Calculated properties

Within harmonic transition-state theory on rev-vdW-DF2, the reaction Al(Me-amd)Cl2* → AlCl2* + Me-amd* on Al/Sc-terminated Al3Sc(111) (Me-amd: N,N'-dimethylacetamidinate) (remark: this method missed its lab check on barriers) is found to have a 300 °C reverse rate constant per site at unit coverages, log10(k/s⁻¹) of 8.9 and a log10 γ at 300 °C, γ = reaction probability per gas-surface collision of 0.0. Within one-shot HSE06 on r²SCAN+rVV10 orbitals and geometries, a free-standing (001) film of 6 cation layers cut from polar orthorhombic (Pca21) Hf0.5Zr0.5O2 (polar axis c, Hf and Zr in alternate planes, at +3% biaxial strain, with 1 × (OH⁻ added on the positive face and H⁺ added on the negative face) per 28 Å² cell) (remark: not checked against measurements; includes the effect of the field from its faces' net charge; rough, as the bare film leaves this phase) is found to have a formation energy per pair of surface charges from the clean film and H2O (negative when energetically favoured) of -0.158 eV. CH3OH* on the Ni-terminated δ-Ni2Si(100) surface (axes b < a < c) was studied in detailed balance with unit sticking on optB88-vdW//rev-vdW-DF2 (remark: the same calculation in rev-vdW-DF2 missed its lab check on binding energies), where its log₁₀ of the desorption rate coefficient in s⁻¹ at 200 °C equals 7.6, its log₁₀ of the desorption rate coefficient in s⁻¹ at 300 °C equals 9.0 and its log₁₀ of the desorption rate coefficient in s⁻¹ at 400 °C equals 10.0. A Cl atom (in Cl3Nb; bonded to Nb; Cl-Nb 2.33 Å) of reacted NbCl5 (split into Cl3Nb (on Al and Ru) and 2 × Cl (on Al and Ru)) on bare RuAl(110) (coverage 1.00 per nm²) was studied in r²SCAN on r²SCAN+rVV10 geometries (remark: other products may be lower), where its atoms-in-molecules (AIM) charge on Cl in the ground state equals -0.58 e, its final-state Bader charge of Cl, including the core-hole charge equals -0.01 e and its adsorbate Bader electron gain in the core-hole state (overstates charge transfer) equals 0.71. An O atom (bonded to 2 In and 1 Ga; 3.28 Å from the defect) at interstitial H (charge -1; as a hydroxyl; nearest metals In at 2.5 Å, Ga at 2.6 Å, In at 2.8 Å, In at 2.8 Å and Zn at 2.9 Å) in low-density a-InGaZnO4 (ρ = 5.53 g/cm³) was studied in DFT (r2SCAN) (remark: not checked against measurements; a learned potential made the glass; it may ionize in a larger cell; metals trap two of the electrons, and in HSE06 such forms are almost never as stable as charge +1; without the cell's charged background, about 0.2 eV higher per unit of positive charge; with the core hole its sign may differ), where its initial-state contribution to the O 1s binding energy shift from the average over O atoms in the defect-free film equals -0.05 eV and its change in the atom's initial-state O 1s binding energy on introducing the defect equals 0.11 eV. La on the Hf sublattice paired with a missing O atom at the 180° ferroelectric domain wall on (010) in polar orthorhombic (Pca2₁) HfO2 (with tetragonal displacements inverted across the wall and no slip of the polar layers, giving local Pbca order, defect associate of charge +1 occupying (0, 0, 0) and (0.25, -0.25, 0.25) in reduced coordinates of the nonpolar parent, 3-fold coordinated oxygen site, 53 Å² of wall per associate) was studied in PBEsol on r²SCAN+rVV10 geometries (remark: not checked against measurements; the defect's form is only metastable; uncorrected for its images' field, which can attract the wall), where its defect binding energy at the domain wall, where positive values favour binding equals 0.064 eV and its unsigned energy difference of the defect between the two domains equals 0.001 eV. Within r²SCAN ΔSCF, a Ga atom (neighbours O at 1.86, 1.87 and 1.88 Å; H at 1.62 Å; nearest metal Ga at 3.01 Å; 1.62 Å from the defect) at an O vacancy holding one H (charge -1; as H on metal; the missing O was bonded to 3 Ga; nearest metals Ga at 1.8 Å, Ga at 2.2 Å, Ga at 2.4 Å, Ga at 2.8 Å and Zn at 3.2 Å) in non-crystalline In–Ga–Zn oxide with [In]:[Ga]:[Zn] = 1:4:1 (remark: not checked against measurements; a learned potential made the glass; it may ionize in a larger cell; metals trap two of the electrons, and in HSE06 such forms are almost never as stable as charge +1; without the cell's charged background, about 0.2 eV higher per unit of positive charge) is found to have an E_B(Ga 2p) − ⟨E_B(Ga 2p, defect-free film)⟩ of -0.10 eV. Within DD-RSH-CAM, substitutional carbon on the zirconium site in monoclinic zirconia (remark: this charge state isn't settled) is found to have a minimum C–O interatomic distance in charge state -2 of 1.31 angstrom and a distance of the C atom from the lattice site, charge -2 of 0.95 angstrom.